crystal & system & functional & remark & result \\
\hline
gaseous Co(iPr-amd)3 & iPr-amd: N,N'-diisopropylacetamidinato & PBE0-D3(BJ) & - & permanent dipole moment 0.39 D; energy of the highest-lying occupied molecular orbital -5.16 eV; calculated HOMO-LUMO separation 4.81 eV; zero-point vibrational energy 1936.5 kJ mol⁻¹; S°(298 K) 936 J/(mol K); harmonic vibrational frequency of the most intense IR band 1621 cm^-1 \\
hydroxyl-covered monoclinic ZrO$_2$($\bar{1}$11) with a bridging OH density of 4.5 × 10¹⁴ cm⁻² & surface O atom (bonded to H, and to Cl of the adsorbate; donating an H bond to O; 1.2 Å above the adsorbate-free surface's top heavy atom) beside reacted Cl2 (split into Cl (on Zr) and ClHO (with OH from the slab, on Zr)), surface coverage 0.75 nm⁻² & r²SCAN+rVV10 & other products may be lower & bonded O–H distance 1.00 Å; O–Cl bond length to the adsorbate 1.71 Å; H···O hydrogen-bond length (as donor) 1.71 Å \\
a free-standing (100) film of 8 cation layers cut from polar orthorhombic (Pca21) HfO2 & polar axis c, in-plane lattice relaxed, with areas as cut, bare & r²SCAN+rVV10 & not checked against measurements; the k-mesh can miss a band edge & electron affinity from the bulk CBM, averaged over both surfaces 3.27 eV \\
surface reaction NH$_3$_ads → NH$_2$_ads + H_ads on Mo(110) with 7.1 × 10¹⁴ cm⁻² of preadsorbed NH & in-plane cell area 1.12 nm² & harmonic transition-state theory on r²SCAN+rVV10//rev-vdW-DF2 & the same calculation in rev-vdW-DF2 missed its lab check on clean surfaces' barriers; the layer has a lower arrangement that the search missed; counts from the reactant's rearranged layer; the search may have missed a lower arrangement of the layer & log10 of the reverse rate coefficient in s⁻¹ per surface site at 300 °C, for unit coverages of the reacting species -0.3 \\